First-principles data

- Li2ScBS4 [I-4]: MACE-MPA-0+D3(BJ) (machine-learned potential) polycrystalline shear modulus in the Voigt-Reuss-Hill approximation 16.13 GPa, aggregate Young's modulus Y (VRH) 44.02 GPa, c11 72.54 GPa, c12 36.77 GPa, c13 50.80 GPa, c33 69.15 GPa
- PbSi3 [Fmm2]: PET-OMAD-S (machine-learned potential) polycrystalline shear modulus in the Voigt-Reuss-Hill approximation 25.30 GPa, aggregate Young's modulus Y (VRH) 66.35 GPa, Voigt-Reuss-Hill Poisson ratio ν_VRH 0.311, polycrystalline P-wave velocity 4.421 km s⁻¹, polycrystalline shear wave velocity 2.314 km s⁻¹, Debye temperature derived from elastic moduli 261.4 K
- MgZn3Ge4As8 [P1]: PET-OMat-S (machine-learned potential) polycrystalline shear modulus in the Voigt-Reuss-Hill approximation 32.61 GPa, aggregate Young's modulus Y (VRH) 81.89 GPa, Γ-point frequency of the computational cell's topmost phonon branch 301.1 1/cm, mixing energy relative to ZnGeAs2 and MgGeAs2 in the Pna21 structure 4.911 meV per atom, Voigt-Reuss-Hill Poisson ratio ν_VRH 0.256, polycrystalline P-wave velocity 4.556 km s⁻¹
- pyrite-type MgO2: DFT-PBEsol polycrystalline shear modulus in the Voigt-Reuss-Hill approximation 87.30 GPa, aggregate Young's modulus Y (VRH) 216.5 GPa, c11 259.2 GPa, c12 78.57 GPa, c44 85.33 GPa, Voigt-Reuss-Hill Poisson ratio ν_VRH 0.240
- La2Pb2SO3Cl2 [Pm]: SevenNet-0+D3(BJ) (machine-learned potential) polycrystalline shear modulus in the Voigt-Reuss-Hill approximation 16.45 GPa, aggregate Young's modulus Y (VRH) 43.52 GPa, Γ-point frequency of the computational cell's topmost phonon branch 418.0 1/cm, Voigt-Reuss-Hill Poisson ratio ν_VRH 0.323, polycrystalline P-wave velocity 3.207 km s⁻¹, polycrystalline shear wave velocity 1.641 km s⁻¹
- K2ThSnS4 [P2/m]: PET-MAD-S 1.6+D3(BJ) (machine-learned potential) polycrystalline shear modulus in the Voigt-Reuss-Hill approximation 26.96 GPa, aggregate Young's modulus Y (VRH) 65.97 GPa, Γ-point frequency of the computational cell's topmost phonon branch 300.1 1/cm, Voigt-Reuss-Hill Poisson ratio ν_VRH 0.223, polycrystalline P-wave velocity 4.237 km s⁻¹, polycrystalline shear wave velocity 2.529 km s⁻¹
- Ba4Si2Se3S5 [P1]: DFT-PBEsol polycrystalline shear modulus in the Voigt-Reuss-Hill approximation 15.36 GPa, aggregate Young's modulus Y (VRH) 39.38 GPa, Γ-point frequency of the computational cell's topmost phonon branch 522.3 1/cm, mixing energy relative to Ba2SiSe4 and Ba2SiS4 in the P21/m structure 17.13 meV per atom, Voigt-Reuss-Hill Poisson ratio ν_VRH 0.282, polycrystalline P-wave velocity 3.392 km s⁻¹
- In2Ga2AlAs2Sb3 [Cm]: MACE-MPA-0+D3(BJ) (machine-learned potential) polycrystalline shear modulus in the Voigt-Reuss-Hill approximation 23.13 GPa, aggregate Young's modulus Y (VRH) 60.74 GPa, Γ-point frequency of the computational cell's topmost phonon branch 316.3 1/cm, mixing energy relative to Ga4AlAs2Sb3 and In4AlAs2Sb3 in the Cm structure 3.980 meV per atom, Voigt-Reuss-Hill Poisson ratio ν_VRH 0.313, HV (empirical estimate) 3.493 GPa
- GeSn2C3 [P3m1]: MACE-MPA-0 (machine-learned potential) polycrystalline shear modulus in the Voigt-Reuss-Hill approximation 60.57 GPa, aggregate Young's modulus Y (VRH) 161.1 GPa, c11 237.7 GPa, c12 121.6 GPa, c13 101.1 GPa, c33 297.9 GPa
- TaNb4CN4 [P3m1]: MACE-MPA-0 (machine-learned potential) polycrystalline shear modulus in the Voigt-Reuss-Hill approximation 139.0 GPa, aggregate Young's modulus Y (VRH) 369.2 GPa, c11 581.5 GPa, c12 261.4 GPa, c13 217.8 GPa, c33 661.0 GPa
- Mo2CrMn3 [R-3m]: MACE-MPA-0 (machine-learned potential) polycrystalline shear modulus in the Voigt-Reuss-Hill approximation 87.67 GPa, aggregate Young's modulus Y (VRH) 230.4 GPa, c11 318.2 GPa, c12 151.6 GPa, c13 145.1 GPa, c33 342.2 GPa
- SrCa2CuN [P4/mmm]: PET-OMAD-S (machine-learned potential) polycrystalline shear modulus in the Voigt-Reuss-Hill approximation 26.73 GPa, aggregate Young's modulus Y (VRH) 67.07 GPa, c11 97.20 GPa, c12 25.55 GPa, c13 20.49 GPa, c33 84.17 GPa
- KTlS [P3m1]: MACE-MPA-0 (machine-learned potential) polycrystalline shear modulus in the Voigt-Reuss-Hill approximation 7.12 GPa, aggregate Young's modulus Y (VRH) 18.66 GPa, c11 26.42 GPa, c12 9.12 GPa, c13 12.26 GPa, c33 29.11 GPa
- Na3As-type Na3Sb: PET-OMAD-S (machine-learned potential) polycrystalline shear modulus in the Voigt-Reuss-Hill approximation 12.78 GPa, aggregate Young's modulus Y (VRH) 31.46 GPa, c11 41.84 GPa, c12 13.82 GPa, c13 4.66 GPa, c33 45.71 GPa
- C2BrNO [P-1]: rVV10 polycrystalline shear modulus in the Voigt-Reuss-Hill approximation 4.05 GPa, aggregate Young's modulus Y (VRH) 10.60 GPa, Voigt-Reuss-Hill Poisson ratio ν_VRH 0.307
- inverse Heusler Mn2FeAl [F-43m]: MACE-MPA-0 (machine-learned potential) polycrystalline shear modulus in the Voigt-Reuss-Hill approximation 64.97 GPa, aggregate Young's modulus Y (VRH) 166.6 GPa, c11 166.6 GPa, c12 107.5 GPa, c44 109.3 GPa, Voigt-Reuss-Hill Poisson ratio ν_VRH 0.282